Simulation summary

Q: What does transition-state theory on r²SCAN+rVV10 give for the reaction C5H13O2Si* → C3H7* + C2H6O2Si* at a full inhibitor layer of trimethoxy(propyl)silane (bound by Si(nPr)(OMe)3 → SiC5H13O2* + CH3O*; 1.7 per nm²) on pristine (100) surface of TiN (supercell area of 1.78 nm²) (remark: this method missed its lab check on layers' densities and losses; an unconfirmed saddle; the products may lie far above their lowest places; the saddle may be that of another motion; with estimated vibrations)?
A: The log10 of the back-reaction rate constant in s⁻¹ at 250 °C is 12.7.

Q: What does transition-state theory on optB88-vdW//r²SCAN+rVV10 give for the reaction HfCp(NMe2)3 → C11H22HfN3* + H* (by C-H scission; HfCp(NMe2)3 = (cyclopentadienyl)tris(dimethylamido)hafnium) at a full inhibitor layer of trimethoxy(propyl)silane (bound by Si(nPr)(OMe)3 → SiC5H13O2* + CH2O* + ½ H2; 2.0 per nm²) on clean W(110) (in-plane cell area 1.48 nm², pressure of the gas 10 Pa) (remark: not checked against measurements; a product has no bond to the surface, and might desorb; the inhibitors move aside, over an unknown barrier; with estimated vibrations)?
A: The log10 of the back-reaction rate constant in s⁻¹ at 250 °C is 4.8.

Q: What does transition-state theory on rev-vdW-DF2//r²SCAN+rVV10 give for the reaction Hf(NMe2)4 → C8H23HfN4* + H* (by C-H scission; Hf(NMe2)4 = tetrakis(dimethylamido)hafnium) at a full inhibitor layer of methoxytrimethylsilane (bound by SiMe3(OMe) → SiC4H11O* + ½ H2; 2.5 per nm²), less one molecule per cell, on clean Ru(0001) (in-plane cell area 1.57 nm², pressure of the gas 10 Pa) (remark: not checked against measurements; a higher saddle may lie on the way; an unconfirmed saddle; no path to this product was searched; the inhibitors move aside, over an unknown barrier; with estimated vibrations)?
A: The log10 of the back-reaction rate constant in s⁻¹ at 250 °C is 5.9.

Q: What does transition-state theory on ωB97M-V//r²SCAN+rVV10 give for the reaction O-H* + Hf(NEtMe)4 → O-Hf(NEtMe)3* + HNEtMe (Hf(NEtMe)4 = tetrakis(ethylmethylamido)hafnium) at a full inhibitor layer of (dimethylamino)trimethylsilane (bound by SiMe3(NMe2) + H* → SiC3H9* + C2H7N; 2.5 per nm²), less one molecule per cell, on amorphous HfO2 with 6.7 OH per nm² (1.19 nm² cell, gas at 10 Pa) (remark: not checked against measurements; one patch of a glass that a learned potential made; the top may be a constrained point on the way into the layer; with estimated vibrations)?
A: The log10 of the back-reaction rate constant in s⁻¹ at 250 °C is 2.4 and the log10 γ (γ = reaction probability per collision) at 250 °C is -4.4.